First-principles data

We ran r²SCAN on Ca<sub>3</sub>Rh<sub>2</sub>Ge<sub>3</sub> in No. 63 and found that its r.m.s. velocity on the Fermi surface is 3.96 10⁵ m/s.